Simulation summary

Within r2SCAN+rVV10, tetragonal Cl$_3$Li$_7$O$_2$ [I4/mmm, tetragonal] is found to have a density of 2.10 g/cm³, an energy above competing phases of 20 meV/atom and a cohesive energy of 3.79 eV/atom.
Within HSE06+D3, rhombohedral Ag$_2$HfCl$_6$ (silver hafnium chloride) [R$\bar{3}$, rhombohedral] is found to have an energy of formation of -1.42 eV/atom.
Within DFT-HSE06, monoclinic Al$_{13}$Ca$_3$Gd$_9$N$_4$O$_{44}$Si$_7$ [C2, monoclinic] is found to have a calculated band gap of 4.64 eV.
monoclinic Ta$_7$Nb$_2$Au$_4$C$_6$ (tantalum niobium gold carbide) [P2/m, monoclinic] was studied in DFT-PBEsol, where its energy of formation equals -0.51 eV/atom.
The (100) surface of LuBiSc2(BO3)4 [P1] was studied in DFT-r2SCAN, where its surface energy equals 0.84 J/m2.
tetragonal AsO$_{10}$V$_3$ [P$\bar{4}$m2, tetragonal] was studied in r2SCAN+rVV10, where its density equals 3.73 g/cm³, its energy above competing phases equals 22 meV/atom and its cohesive energy equals 5.50 eV/atom.
trigonal Hf$_2$Zr$_2$Hg$_2$C$_3$ (hafnium zirconium mercury carbide) [P$\bar{3}$m1, trigonal] was studied in DFT-PBEsol, where its calculated band gap equals 0.00 eV.
Within DFT-r2SCAN, the (001) surface of orthorhombic TiTa$_3$Si$_2$ (titanium tantalum silicide) [Cmmm, orthorhombic] is found to have a surface energy of 2.71 J/m2.
Within DFT-r2SCAN, orthorhombic Rh$_3$In$_5$GaTe (rhodium indium gallium telluride) [Fmm2, orthorhombic] is found to have a volume of 20.3 Å³/atom.
The (112) surface of CoAl [Imma] was studied in DFT-r2SCAN, where its surface energy equals 2.03 J/m2.
An O$_\text{i}$ center in hexagonal HfReSi (hafnium rhenium silicide) [P$\bar{6}$2m, hexagonal] was studied in DFT-r2SCAN, where its binding energy of one added O atom equals 1.41 eV, its volume that one added O atom takes up equals 5.7 Å³ and its change of the cell's net moment with one O atom added equals 0.00 μB.
Within DFT-r2SCAN, UOCl4 [I4/m] is found to have a volume of 28.8 Å³/atom.
monoclinic Cs$_2$Cu$_2$GeO$_6$Ti [P2$_1$/m, monoclinic] was studied in r2SCAN+rVV10, where its bulk modulus equals 29 GPa.
Within r2SCAN+rVV10, rhombohedral Hf$_{15}$N$_{16}$ (hafnium nitride) [R$\bar{3}$m, rhombohedral] is found to have a volume of 11.7 Å³/atom.
Experiment gives TaSi2 (P6222) a work function of 4.71 eV (298 K). a hexagonal tantalum disilicide(11$\bar{2}$2) slab was studied in DFT-r2SCAN, where its work function equals 4.56 eV.
Within DFT-HSE06, LiLa2YTa2O8F4 [P-1] is found to have a calculated band gap of 5.96 eV.